Computed values

| compound | case | method | remark | result |
|---|---|---|---|---|
| low-density a-InGaZnO₄ (5.53 g/cm³) with interstitial H | mean value over the sites | HISS + transition-state theory with r²SCAN prefactors | a learned potential made the glass; not checked against measurements | order of magnitude (log10) of the per-second rate at which the proton moves to another O by its lowest-barrier hop at 100 °C, charge state +1 4.2; order of magnitude (log10) of the per-second rate at which the proton moves to another O by its lowest-barrier hop at 250 °C, charge state +1 6.6; order of magnitude (log10) of the per-second rate at which the proton moves to another O by its lowest-barrier hop at 400 °C, charge state +1 7.9 |
| interstitial molecular H₂ in amorphous In-Ga-Zn-O with In:Ga:Zn of 1:1:4 | averaged over sites lining the voids | HSE06 (relaxed in HSE06) + transition-state theory with r²SCAN prefactors | a learned potential made the glass; not checked against measurements | log₁₀(k/s⁻¹) of the lowest-barrier H₂ migration hop at 100 °C, q = 0 0.0; log₁₀(k/s⁻¹) of the lowest-barrier H₂ migration hop at 250 °C, q = 0 3.5; log₁₀(k/s⁻¹) of the lowest-barrier H₂ migration hop at 400 °C, q = 0 5.4 |
| H at an interstitial site in amorphous In-Ga-Zn oxide (In:Ga:Zn = 5:1:3 at. ratio) | mean value over the sites | HISS + transition-state theory with r²SCAN prefactors | a learned potential made the glass; not checked against measurements; in r2SCAN it would probably ionise first at some sites; a larger cell would probably lower r2SCAN's barrier at some sites | log10(k/s⁻¹) of the lowest-barrier metal-to-metal H hop at 100 °C, q = -1 2.1; log10(k/s⁻¹) of the lowest-barrier metal-to-metal H hop at 250 °C, q = -1 5.2; log10(k/s⁻¹) of the lowest-barrier metal-to-metal H hop at 400 °C, q = -1 7.0 |
| interstitial molecular H₂ in amorphous In-Ga-Zn-O with In:Ga:Zn of 2:1:2 | averaged over sites lining the voids | DD-PBE0 + transition-state theory with r²SCAN prefactors | a learned potential made the glass; not checked against measurements | log10(Γ/s⁻¹) of the minimum-barrier H₂ → H(metal) + hydroxyl transition, q = 0, T = 100 °C 7.4; log10(Γ/s⁻¹) of the minimum-barrier H₂ → H(metal) + hydroxyl transition, q = 0, T = 250 °C 8.7; log10(Γ/s⁻¹) of the minimum-barrier H₂ → H(metal) + hydroxyl transition, q = 0, T = 400 °C 9.5 |
| interstitial H in amorphous In-Ga oxide (In:Ga = 1:5) | mean over sites | HISS + transition-state theory with r²SCAN prefactors | a learned potential made the glass; not checked against measurements; a larger cell would probably lower r2SCAN's barrier at some sites | log10(k/s⁻¹) for the lowest-barrier M–H → hydroxyl conversion at 100 °C, q = -1 -4.7; log10(k/s⁻¹) for the lowest-barrier M–H → hydroxyl conversion at 250 °C, q = -1 0.5; log10(k/s⁻¹) for the lowest-barrier M–H → hydroxyl conversion at 400 °C, q = -1 3.5 |
| interstitial molecular H₂ in amorphous In-Ga-Zn-O with In:Ga:Zn of 1:3:2 | averaged over sites lining the voids | HISS + transition-state theory with r²SCAN prefactors | a learned potential made the glass; not checked against measurements | log₁₀(k/s⁻¹) of the lowest-barrier H₂ migration hop at 100 °C, q = 0 -0.7; log₁₀(k/s⁻¹) of the lowest-barrier H₂ migration hop at 250 °C, q = 0 3.0; log₁₀(k/s⁻¹) of the lowest-barrier H₂ migration hop at 400 °C, q = 0 5.1 |
| H_O (one H on an O site) in amorphous In-Ga-Zn oxide with In:Ga:Zn = 2:1:1 | mean value over the sites | r²SCAN + transition-state theory | a learned potential made the glass; not checked against measurements | log10(k/s⁻¹) of the lowest-barrier metal-to-metal H hop at 100 °C, q = +1 -9.5; log10(k/s⁻¹) of the lowest-barrier metal-to-metal H hop at 250 °C, q = +1 -3.0; log10(k/s⁻¹) of the lowest-barrier metal-to-metal H hop at 400 °C, q = +1 0.6 |
| a-In-Zn-O (In:Zn = 1:1) containing an H_i defect | mean value over the sites | HISS + transition-state theory with r²SCAN prefactors | a learned potential made the glass; not checked against measurements; only 6 of 28 sites gave a value; in r2SCAN it would probably ionise first at some sites; a larger cell would probably lower r2SCAN's barrier at most sites | log10(k/s⁻¹) for the lowest-barrier M–H → hydroxyl conversion at 100 °C, q = -1 -0.1; log10(k/s⁻¹) for the lowest-barrier M–H → hydroxyl conversion at 250 °C, q = -1 3.6; log10(k/s⁻¹) for the lowest-barrier M–H → hydroxyl conversion at 400 °C, q = -1 5.8 |